Computed values

ordered Hf0.5Ti0.5NiGe2 (P4mm), neutral antisite Ni on the Hf sublattice (NiHf), simulation box of 32 atoms / HSEsol / density of states within about 0.4 eV of the Fermi level 0.439 states/eV per atom
CoPt3Ni4 (C2) / PBEsol (remark: doubtful: it relaxed to a cell whose proportions differ from the given one's by over 8%) / net magnetic moment 0.70 μB per atom
(010) IrIn3 surface (Cmcm), film thickness 9.6 Å / PBEsol / work function 4.03 eV
magnesium acetylide (MgC2) (P42/mnm), (100)-oriented surface, film thickness 15.7 Å / vdW-DF3-opt1 / electron affinity 4.45 eV
Ta2CoAl3 (R-3m), neutral Co vacancy (VCo), 24-atom cell, μi = μi(pure element) / N12 / formation energy 2.45 eV
(010) Ru5Pt2 surface (Immm), film thickness 5.7 Å / PBEsol / work function 5.07 eV
MgNbRuAl (F-43m) / PET-MAD-S 1.6 (machine-learned potential) (remark: without LO-TO splitting) / highest zone-center phonon frequency 348 cm⁻¹
(100) Sc3SnO surface (P4/mbm), film thickness 9.2 Å / SevenNet-l3i5 (machine-learned potential) (remark: doubtful) / surface energy 1.25 J/m²